Within one-shot HSE06 on r2SCAN+rVV10 orbitals and geometries, a free-standing (101) slab of tetragonal (P42/nmc) Hf0.5Zr0.5O2 with 6 cation layers (indexed on a 3.6 × 3.6 × 5.2 Å cell, Hf and Zr in alternate planes, bare, doped with 1 Sr for Hf and 1 O vacancy per 45 Å² cell, dopants in the middle layers) (remark: not checked against measurements; the doped film is only metastable) is found to have a solution energy with chemical potentials set by B1 SrO and m-HfO2 of 1.153 eV per Sr.
Within one-shot HSE06 on r2SCAN+rVV10 orbitals and geometries, a free-standing (100) slab of polar orthorhombic (Pca21) ZrO2 with 6 cation layers (strontium substituted for zirconium in the second cation layer, 1 Sr and 1 oxygen vacancy per 51 Å² (1×2) cell, bare surfaces, polar axis along c) (remark: not checked against measurements; includes a move of the O vacancy to the surface) is found to have a solution energy with chemical potentials set by B1 SrO and m-ZrO2 of 0.548 eV per Sr.